Relaxed structures from a DFT study of the etch step (*O)3SiF + HCl(g) + NH3(g) → (*O)2SiClF + *OH + NH3(g) (HCl breaking the Si-O back bond, with NH3 as the proton's relay) on amorphous SiO2 with 4.1 OH per nm²

They can include metastable forms, forms that only their symmetry keeps from distorting, and reference structures, such as a clean host or a free molecule. Many lattices were held, and may come from another functional. Learned potentials proposed many of the starting structures, and made any amorphous part.

A slab (1 Cl, 1 F, 15 H, 1 N, 59 O and 29 Si atoms), relaxed in r2SCAN+rVV10 with the first 34 atoms held:
106
Lattice="12.0481 0 0 -0.1842 12.0409 0 0 0 27.5" pbc="T T F"
H 6.495 8.504 6
H 1.397 2.37 6.221
H 5.891 4.253 6.189
H 11.44 11.547 6.235
O 0.269 11.591 6.618
O 0.771 2.226 6.933
O 8.161 3.645 7.092
H 10.633 4.226 7.212
Si 6.606 3.958 7.436
Si 6.571 8.685 7.449
Si 0.771 0.764 7.654
O 7.192 10.182 7.743
H 2.94 4.14 7.884
Si 9.444 3.98 8.027
O 5.941 2.668 8.148
O 7.549 7.546 8.092
O 5.076 8.57 8.086
O 2.237 0.405 8.21
O 6.488 5.182 8.481
O 9.145 0.083 8.704
O 11.695 0.874 8.784
O 9.067 5.368 8.81
O 3.884 10.753 8.875
O 9.703 2.679 8.951
Si 7.654 6.183 8.968
Si 7.948 10.878 9
Si 3.326 0.06 9.347
Si 10.2 1.178 9.301
Si 4.285 9.267 9.312
O 8.806 9.659 9.647
O 2.968 8.441 9.835
O 6.863 11.426 10.101
O 5.329 9.28 10.562
O 2.308 11.819 10.685
Si 3.001 4.284 9.326
O 2.98 5.877 9.493
O 4.471 1.164 9.655
Si 5.354 2.517 9.66
O 4.376 3.75 9.999
O 1.792 3.533 10.096
O 7.295 6.458 10.513
Si 2.819 7.031 10.578
O 6.518 2.622 10.796
O 10.34 1.107 10.902
Si 9.172 9.476 11.229
O 1.355 6.863 11.251
O 11.721 3.311 11.512
O 10.638 10.032 11.535
Si 1.291 3.312 11.628
O 4.1 7.027 11.603
O 9.024 3.186 11.746
O 8.989 7.96 11.745
Si 7.08 11.494 11.711
Si 10.45 2.392 11.896
Si 4.963 8.399 11.923
Si 7.604 2.436 11.983
Si 7.659 7.056 11.963
Si 1.99 0.288 12.136
O 7.95 0.863 12.067
O 8.126 10.342 12.11
O 1.951 1.927 12.191
O 0.302 11.819 12.354
O 1.737 4.629 12.507
O 6.385 7.916 12.524
Si 1.128 6.141 12.694
O 5.824 11.351 12.716
Si 11.388 10.629 12.84
O 3.991 9.255 12.879
O 7.964 5.869 12.999
O 11.671 6.117 13.288
O 2.725 11.602 13.259
O 10.747 1.879 13.379
O 0.192 9.369 13.387
O 7.046 2.8 13.475
H 4.21 5.195 13.471
O 1.91 7.173 13.697
H 5.013 3.781 13.822
O 10.339 11.306 13.902
Si 3.348 10.277 13.973
N 4.494 4.566 14.225
Si 1.109 8.454 14.367
H 7.967 10.356 14.423
Si 5.933 11.319 14.378
Si 10.358 0.794 14.506
Si 8.5 5.619 14.509
O 9.162 4.143 14.657
H 3.61 4.205 14.732
Si 7.405 1.903 14.821
H 5.142 5.063 14.846
O 6.239 0.797 14.905
O 8.803 1.103 14.878
Si 11.253 6.427 14.867
O 9.653 6.713 14.887
O 2.264 9.465 14.878
O 7.119 10.354 14.88
O 4.537 10.749 14.942
H 10.018 4.147 15.131
O 7.146 5.777 15.414
O 0.053 7.735 15.376
Cl 1.942 3.47 15.5
O 11.307 0.973 15.787
H -0.015 1.614 15.767
H 0.315 4.629 15.751
O 11.49 5.114 15.773
F 7.187 2.846 16.064
H 7.236 5.531 16.341

A slab (1 F, 11 H, 59 O and 29 Si atoms), relaxed in r2SCAN+rVV10 with the first 34 atoms held:
100
Lattice="12.0481 0 0 -0.1842 12.0409 0 0 0 27.5" pbc="T T F"
H 6.495 8.504 6
H 1.397 2.37 6.221
H 5.891 4.253 6.189
H 11.44 11.547 6.235
O 0.269 11.591 6.618
O 0.771 2.226 6.933
O 8.161 3.645 7.092
H 10.633 4.226 7.212
Si 6.606 3.958 7.436
Si 6.571 8.685 7.449
Si 0.771 0.764 7.654
O 7.192 10.182 7.743
H 2.94 4.14 7.884
Si 9.444 3.98 8.027
O 5.941 2.668 8.148
O 7.549 7.546 8.092
O 5.076 8.57 8.086
O 2.237 0.405 8.21
O 6.488 5.182 8.481
O 9.145 0.083 8.704
O 11.695 0.874 8.784
O 9.067 5.368 8.81
O 3.884 10.753 8.875
O 9.703 2.679 8.951
Si 7.654 6.183 8.968
Si 7.948 10.878 9
Si 3.326 0.06 9.347
Si 10.2 1.178 9.301
Si 4.285 9.267 9.312
O 8.806 9.659 9.647
O 2.968 8.441 9.835
O 6.863 11.426 10.101
O 5.329 9.28 10.562
O 2.308 11.819 10.685
Si 3.017 4.299 9.329
O 3.03 5.895 9.456
O 4.472 1.16 9.658
Si 5.358 2.513 9.658
O 4.382 3.743 9.993
O 1.804 3.609 10.155
O 7.311 6.46 10.517
Si 2.861 7.021 10.571
O 6.542 2.608 10.771
O 10.342 1.093 10.903
Si 9.177 9.473 11.223
O 1.411 6.79 11.263
O 11.73 3.279 11.546
O 10.648 10.035 11.504
O 4.135 7.033 11.587
O 9.041 3.173 11.749
Si 1.298 3.32 11.67
O 9.006 7.963 11.747
Si 7.086 11.498 11.708
Si 10.454 2.364 11.916
Si 4.982 8.395 11.924
Si 7.608 2.442 11.973
Si 7.673 7.056 11.969
Si 2.001 0.291 12.135
O 7.953 0.864 12.075
O 8.132 10.341 12.112
O 1.963 1.928 12.213
O 0.311 11.828 12.355
O 6.417 7.948 12.522
O 1.686 4.584 12.65
Si 1.162 6.133 12.728
O 5.829 11.354 12.715
Si 11.396 10.629 12.807
O 4.006 9.256 12.88
O 7.994 5.891 13.019
O 11.69 6.161 13.307
O 2.741 11.611 13.255
O 10.735 1.829 13.403
O 0.213 9.374 13.35
O 7.057 2.819 13.455
O 1.922 7.191 13.718
O 10.332 11.276 13.869
Si 3.369 10.285 13.962
H 7.813 10.142 14.22
Si 1.131 8.488 14.35
Si 5.933 11.344 14.372
Si 10.274 0.734 14.493
Si 8.526 5.64 14.531
O 9.235 4.17 14.589
Si 7.35 1.929 14.789
O 6.193 0.821 14.915
O 8.749 1.126 14.883
Si 11.253 6.522 14.855
O 9.665 6.769 14.874
O 2.272 9.499 14.876
O 7.179 10.456 14.874
O 4.546 10.76 14.945
H 10.026 4.116 15.144
O 0.071 7.805 15.386
O 7.312 5.792 15.581
O 11.196 0.839 15.818
O 11.529 5.234 15.826
F 7.179 2.882 16.042
H 6.985 4.973 15.966
H 0.365 5.094 16.176
H 10.79 1.166 16.623

A slab (1 Cl, 1 F, 15 H, 1 N, 59 O and 29 Si atoms), relaxed in r2SCAN+rVV10 with the first 34 atoms held:
106
Lattice="12.0481 0 0 -0.1842 12.0409 0 0 0 27.5" pbc="T T F"
H 6.495 8.504 6
H 1.397 2.37 6.221
H 5.891 4.253 6.189
H 11.44 11.547 6.235
O 0.269 11.591 6.618
O 0.771 2.226 6.933
O 8.161 3.645 7.092
H 10.633 4.226 7.212
Si 6.606 3.958 7.436
Si 6.571 8.685 7.449
Si 0.771 0.764 7.654
O 7.192 10.182 7.743
H 2.94 4.14 7.884
Si 9.444 3.98 8.027
O 5.941 2.668 8.148
O 7.549 7.546 8.092
O 5.076 8.57 8.086
O 2.237 0.405 8.21
O 6.488 5.182 8.481
O 9.145 0.083 8.704
O 11.695 0.874 8.784
O 9.067 5.368 8.81
O 3.884 10.753 8.875
O 9.703 2.679 8.951
Si 7.654 6.183 8.968
Si 7.948 10.878 9
Si 3.326 0.06 9.347
Si 10.2 1.178 9.301
Si 4.285 9.267 9.312
O 8.806 9.659 9.647
O 2.968 8.441 9.835
O 6.863 11.426 10.101
O 5.329 9.28 10.562
O 2.308 11.819 10.685
Si 3.007 4.293 9.329
O 3.009 5.888 9.472
O 4.473 1.162 9.66
Si 5.357 2.515 9.658
O 4.377 3.744 9.999
O 1.799 3.574 10.136
O 7.298 6.463 10.512
Si 2.845 7.025 10.577
O 6.531 2.622 10.784
O 10.35 1.107 10.903
Si 9.183 9.477 11.224
O 1.396 6.806 11.274
O 10.655 10.032 11.512
O 11.744 3.289 11.559
O 4.127 7.033 11.589
Si 1.311 3.315 11.666
O 9.003 7.963 11.737
Si 7.095 11.497 11.705
O 9.043 3.185 11.75
Si 10.46 2.376 11.919
Si 4.978 8.395 11.922
Si 7.616 2.444 11.971
Si 7.67 7.059 11.96
Si 1.999 0.286 12.139
O 7.956 0.868 12.059
O 8.141 10.347 12.108
O 1.99 1.925 12.208
O 0.313 11.822 12.375
O 6.409 7.94 12.526
O 1.765 4.593 12.598
Si 1.181 6.122 12.738
O 5.837 11.353 12.712
Si 11.39 10.622 12.828
O 4.009 9.258 12.884
O 7.985 5.884 13.001
O 11.725 6.085 13.341
O 2.754 11.619 13.26
O 10.72 1.85 13.404
O 0.204 9.366 13.373
O 7.057 2.802 13.459
O 1.938 7.194 13.713
H 4.343 3.58 13.925
O 10.312 11.274 13.873
Si 3.359 10.278 13.967
Si 1.122 8.467 14.368
H 7.983 10.402 14.434
Si 5.935 11.328 14.365
Si 10.327 0.748 14.515
Si 8.483 5.723 14.542
O 9.07 4.22 14.726
Si 7.403 1.914 14.798
H 4.629 2.189 14.797
N 4.244 3.14 14.838
O 9.672 6.81 14.834
O 6.189 0.828 14.874
O 8.761 1.064 14.865
Si 11.254 6.461 14.886
O 2.268 9.49 14.878
O 7.135 10.394 14.892
O 4.547 10.756 14.943
H 3.198 3.107 15.123
H 9.854 4.202 15.306
O 0.076 7.759 15.388
H 4.788 3.672 15.519
O 7.223 5.959 15.537
Cl 1.391 2.997 15.613
H 6.982 6.866 15.746
O 11.217 0.861 15.834
H 0.124 4.577 15.834
H 11.958 1.504 15.855
O 11.403 5.196 15.874
F 7.138 2.826 16.053

A slab (1 F, 11 H, 59 O and 29 Si atoms), relaxed in r2SCAN+rVV10 with the first 34 atoms held:
100
Lattice="12.0481 0 0 -0.1842 12.0409 0 0 0 27.5" pbc="T T F"
H 6.495 8.504 6
H 1.397 2.37 6.221
H 5.891 4.253 6.189
H 11.44 11.547 6.235
O 0.269 11.591 6.618
O 0.771 2.226 6.933
O 8.161 3.645 7.092
H 10.633 4.226 7.212
Si 6.606 3.958 7.436
Si 6.571 8.685 7.449
Si 0.771 0.764 7.654
O 7.192 10.182 7.743
H 2.94 4.14 7.884
Si 9.444 3.98 8.027
O 5.941 2.668 8.148
O 7.549 7.546 8.092
O 5.076 8.57 8.086
O 2.237 0.405 8.21
O 6.488 5.182 8.481
O 9.145 0.083 8.704
O 11.695 0.874 8.784
O 9.067 5.368 8.81
O 3.884 10.753 8.875
O 9.703 2.679 8.951
Si 7.654 6.183 8.968
Si 7.948 10.878 9
Si 3.326 0.06 9.347
Si 10.2 1.178 9.301
Si 4.285 9.267 9.312
O 8.806 9.659 9.647
O 2.968 8.441 9.835
O 6.863 11.426 10.101
O 5.329 9.28 10.562
O 2.308 11.819 10.685
Si 3.015 4.296 9.329
O 3.017 5.892 9.46
O 4.471 1.162 9.659
Si 5.361 2.515 9.662
O 4.383 3.747 9.991
O 1.805 3.593 10.149
O 7.307 6.463 10.516
Si 2.856 7.021 10.572
O 6.538 2.616 10.781
O 10.344 1.097 10.903
Si 9.177 9.478 11.223
O 1.411 6.795 11.276
O 11.729 3.282 11.543
O 10.651 10.035 11.506
O 4.135 7.031 11.582
Si 1.297 3.317 11.667
O 9.002 7.967 11.744
Si 7.087 11.501 11.707
O 9.038 3.177 11.764
Si 10.452 2.369 11.916
Si 4.978 8.394 11.92
Si 7.603 2.444 11.991
Si 7.67 7.061 11.965
Si 2.003 0.291 12.134
O 7.953 0.866 12.062
O 8.142 10.352 12.112
O 1.957 1.924 12.217
O 0.317 11.82 12.364
O 6.41 7.945 12.528
O 1.7 4.58 12.638
Si 1.173 6.124 12.737
O 5.834 11.345 12.716
Si 11.401 10.619 12.81
O 3.996 9.25 12.877
O 7.99 5.904 13.024
O 11.7 6.143 13.315
O 0.217 9.362 13.349
O 2.743 11.615 13.261
O 10.743 1.829 13.399
O 7.057 2.803 13.473
O 1.93 7.19 13.723
O 10.356 11.267 13.895
Si 3.37 10.283 13.959
H 7.91 10.272 14.303
Si 1.136 8.481 14.354
Si 5.938 11.326 14.374
Si 10.283 0.741 14.499
Si 8.502 5.721 14.555
O 9.149 4.238 14.689
Si 7.358 1.921 14.818
O 9.683 6.827 14.85
O 6.205 0.797 14.915
O 8.75 1.091 14.852
Si 11.263 6.52 14.853
O 2.267 9.507 14.879
O 7.137 10.365 14.87
O 4.549 10.739 14.945
H 9.881 4.154 15.316
O 0.077 7.807 15.395
O 7.291 5.915 15.603
H 6.831 6.758 15.625
O 11.589 5.217 15.784
H 11.99 0.555 15.949
O 11.107 0.921 15.878
F 7.208 2.828 16.085
H 11.958 5.357 16.659

A slab (1 Cl, 1 F, 15 H, 1 N, 59 O and 29 Si atoms), relaxed in r2SCAN+rVV10 with the first 34 atoms held:
106
Lattice="12.0481 0 0 -0.1842 12.0409 0 0 0 27.5" pbc="T T F"
H 6.495 8.504 6
H 1.397 2.37 6.221
H 5.891 4.253 6.189
H 11.44 11.547 6.235
O 0.269 11.591 6.618
O 0.771 2.226 6.933
O 8.161 3.645 7.092
H 10.633 4.226 7.212
Si 6.606 3.958 7.436
Si 6.571 8.685 7.449
Si 0.771 0.764 7.654
O 7.192 10.182 7.743
H 2.94 4.14 7.884
Si 9.444 3.98 8.027
O 5.941 2.668 8.148
O 7.549 7.546 8.092
O 5.076 8.57 8.086
O 2.237 0.405 8.21
O 6.488 5.182 8.481
O 9.145 0.083 8.704
O 11.695 0.874 8.784
O 9.067 5.368 8.81
O 3.884 10.753 8.875
O 9.703 2.679 8.951
Si 7.654 6.183 8.968
Si 7.948 10.878 9
Si 3.326 0.06 9.347
Si 10.2 1.178 9.301
Si 4.285 9.267 9.312
O 8.806 9.659 9.647
O 2.968 8.441 9.835
O 6.863 11.426 10.101
O 5.329 9.28 10.562
O 2.308 11.819 10.685
Si 3.012 4.293 9.326
O 3.034 5.888 9.474
O 4.475 1.16 9.655
Si 5.357 2.513 9.659
O 4.378 3.743 10.002
O 1.795 3.572 10.114
O 7.3 6.461 10.515
Si 2.829 7.024 10.573
O 6.533 2.624 10.781
O 10.341 1.105 10.903
O 1.376 6.797 11.245
Si 9.176 9.481 11.226
O 11.73 3.297 11.53
O 10.644 10.039 11.515
Si 1.3 3.321 11.644
O 4.111 7.036 11.607
O 8.995 7.968 11.745
Si 7.081 11.501 11.709
O 9.039 3.183 11.751
Si 10.46 2.38 11.911
Si 4.969 8.412 11.927
Si 7.611 2.444 11.975
Si 7.67 7.059 11.962
Si 1.991 0.293 12.134
O 7.951 0.869 12.065
O 8.125 10.342 12.11
O 1.961 1.93 12.192
O 0.3 11.832 12.351
O 6.391 7.916 12.528
O 1.74 4.605 12.563
Si 1.162 6.132 12.726
O 5.824 11.359 12.711
Si 11.387 10.637 12.824
O 4.003 9.267 12.886
O 7.983 5.879 13.002
H 4.487 5.69 13.207
O 11.705 6.12 13.32
O 2.731 11.613 13.254
O 10.744 1.857 13.396
O 0.194 9.391 13.383
O 7.043 2.825 13.456
H 4.982 4.162 13.644
O 1.931 7.242 13.646
O 10.311 11.292 13.873
N 4.711 5.079 13.998
Si 3.352 10.291 13.975
H 7.885 10.258 14.276
Si 1.122 8.478 14.359
Si 5.925 11.343 14.373
Si 10.296 0.767 14.49
H 5.512 5.459 14.524
Si 8.544 5.634 14.507
H 3.838 4.975 14.649
O 9.21 4.162 14.656
Si 7.363 1.929 14.803
O 6.197 0.825 14.897
O 8.75 1.109 14.85
Si 11.278 6.455 14.889
O 9.678 6.747 14.87
O 2.262 9.499 14.883
O 7.142 10.413 14.87
O 4.538 10.764 14.946
H 10.063 4.152 15.136
O 7.194 5.795 15.414
O 0.075 7.77 15.378
O 11.255 0.986 15.764
Cl 2.407 4.745 15.829
O 11.494 5.161 15.827
H 0.399 4.881 15.935
F 7.183 2.876 16.048
H 7.207 5.398 16.291
H 11.128 0.494 16.577

A slab (1 F, 11 H, 59 O and 29 Si atoms), relaxed in r2SCAN+rVV10 with the first 34 atoms held:
100
Lattice="12.0481 0 0 -0.1842 12.0409 0 0 0 27.5" pbc="T T F"
H 6.495 8.504 6
H 1.397 2.37 6.221
H 5.891 4.253 6.189
H 11.44 11.547 6.235
O 0.269 11.591 6.618
O 0.771 2.226 6.933
O 8.161 3.645 7.092
H 10.633 4.226 7.212
Si 6.606 3.958 7.436
Si 6.571 8.685 7.449
Si 0.771 0.764 7.654
O 7.192 10.182 7.743
H 2.94 4.14 7.884
Si 9.444 3.98 8.027
O 5.941 2.668 8.148
O 7.549 7.546 8.092
O 5.076 8.57 8.086
O 2.237 0.405 8.21
O 6.488 5.182 8.481
O 9.145 0.083 8.704
O 11.695 0.874 8.784
O 9.067 5.368 8.81
O 3.884 10.753 8.875
O 9.703 2.679 8.951
Si 7.654 6.183 8.968
Si 7.948 10.878 9
Si 3.326 0.06 9.347
Si 10.2 1.178 9.301
Si 4.285 9.267 9.312
O 8.806 9.659 9.647
O 2.968 8.441 9.835
O 6.863 11.426 10.101
O 5.329 9.28 10.562
O 2.308 11.819 10.685
Si 3.02 4.299 9.329
O 3.03 5.895 9.46
O 4.471 1.161 9.657
Si 5.36 2.512 9.66
O 4.385 3.745 9.992
O 1.808 3.604 10.152
O 7.31 6.458 10.518
Si 2.861 7.022 10.572
O 6.538 2.606 10.778
O 10.348 1.099 10.902
Si 9.173 9.469 11.223
O 1.41 6.793 11.266
O 11.727 3.295 11.532
O 10.644 10.029 11.505
O 4.133 7.036 11.589
O 9.037 3.177 11.746
Si 1.295 3.321 11.665
O 9.004 7.959 11.747
Si 7.087 11.499 11.708
Si 10.455 2.377 11.907
Si 4.981 8.396 11.925
Si 7.61 2.436 11.976
Si 7.67 7.052 11.971
Si 1.994 0.291 12.133
O 7.965 0.86 12.062
O 8.127 10.335 12.112
O 1.949 1.927 12.213
O 0.306 11.82 12.347
O 6.416 7.948 12.523
O 1.69 4.583 12.646
Si 1.166 6.131 12.729
O 5.831 11.364 12.718
Si 11.398 10.62 12.805
O 4.007 9.261 12.882
O 7.992 5.892 13.025
O 11.697 6.156 13.314
O 0.219 9.367 13.346
O 2.731 11.613 13.257
O 10.752 1.843 13.391
O 7.066 2.797 13.464
O 1.929 7.188 13.72
O 10.339 11.264 13.878
Si 3.366 10.289 13.962
H 7.781 10.097 14.192
Si 1.135 8.482 14.35
Si 5.936 11.338 14.376
Si 10.308 0.742 14.475
Si 8.533 5.633 14.534
O 9.246 4.166 14.572
Si 7.382 1.91 14.799
O 6.221 0.805 14.939
O 8.775 1.097 14.864
Si 11.256 6.513 14.863
O 9.669 6.766 14.879
O 2.27 9.5 14.878
O 7.168 10.42 14.862
O 4.541 10.767 14.944
H 10.009 4.096 15.164
O 0.071 7.804 15.385
O 7.324 5.777 15.591
O 11.278 0.962 15.753
O 11.52 5.23 15.84
F 7.224 2.868 16.048
H 7.009 4.953 15.976
H 0.366 4.989 16.092
H 11.248 0.331 16.475
